First-principles data

We ran PBEsol on the band of the antisymmetric C-H stretch of CH2 bonded to C and Ru (2 modes per cell) at the reacting site after the step O-H* + Ru(EtCp)(dmpd) → O-Ru(dmpd)* + EtCpH (dmpd = 2,4-dimethylpentadienyl) on (101) surface of α-cristobalite SiO2 with 4.9 Q³ silanols/nm² (A_cell = 1.6 nm²) (remark: the product may have lower forms) and found that its ⟨d⟩ of the stretching bonds is 1.099 Å.